Simulation summary

Ba3O4Zn (space group Cmc21), (010) facet by r²SCAN → γ_surf 0.4 J/m²
AlNi4Zr5 (space group P4/m), (310) facet, NSP calculation by r²SCAN → γ_surf 2.0 J/m²
NNd2 (space group R-3m), (10-17) facet by r2SCAN+rVV10 → γ_surf 1.1 J/m²
Sn3Te4 (space group Pm-3m), (221) facet by r²SCAN → γ_surf 0.1 J/m²
BPSi2 (space group I-42d), (101) facet by r²SCAN (remark: may be polar) → γ_surf 1.7 J/m²
FeGe3 (space group P-1), (001) facet by r²SCAN → γ_surf 0.7 J/m²
La2In (space group P63/mmc), (0001) surface by PBEsol → γ_surf 0.9 J/m²
Rh4Sb12Sn (space group Im-3), (310) facet by r²SCAN (remark: perhaps lowered by a distortion) → γ_surf 0.8 J/m²
Mn3Rh13 (space group Im-3m), (111) facet by r²SCAN → γ_surf 2.0 J/m²
Bi2CuFeO6 (space group R3), (01-12) surface by r2SCAN+U → γ_surf 0.7 J/m²
CaPb3 (space group Pm-3m), (111) facet by r²SCAN → γ_surf 0.5 J/m²
Mn14FeGa (space group Cmmm), (010) surface by r²SCAN → γ_surf 1.5 J/m²
ordered AgAlTe1.5Se0.5 (space group C2), (101) facet by r²SCAN → γ_surf 0.4 J/m²
AuGa2Ti (space group P4/mmm), (212) facet by r²SCAN → γ_surf 1.4 J/m²
Bi2Cu(SeO3)4 (space group P21/c), (210) surface by r²SCAN (remark: may be polar) → γ_surf 0.4 J/m²
Ti6IrGa (space group Pm-3), (111) surface by LDA → γ_surf 2.3 J/m²
ordered W0.5Mo0.5C (space group Pmm2), (010) facet by r²SCAN → γ_surf 3.8 J/m²
AgCdGaTe3 (space group C2221), (301) facet by r2SCAN+rVV10 → γ_surf 0.4 J/m²
Ge7HoIr3 (space group R-3c), (11-20) facet by r2SCAN+rVV10 → γ_surf 1.6 J/m²
Ag2GeHgS2Se2 (space group C2), (001) facet by r2SCAN+rVV10 → γ_surf 0.4 J/m²
AlBS4Zn (space group I-4), (101) facet by r2SCAN+rVV10 (remark: may be polar) → γ_surf 0.8 J/m²
AsIn3Se3 (space group R3m), (01-12) facet by r2SCAN+rVV10 → γ_surf 0.3 J/m²
HgIn4Te3 (space group C2/m), (20-1) facet by r2SCAN+rVV10 (remark: perhaps lowered by a distortion) → γ_surf 0.3 J/m²
BaPtZn2 (space group Cmcm), (041) facet by r²SCAN → γ_surf 0.7 J/m²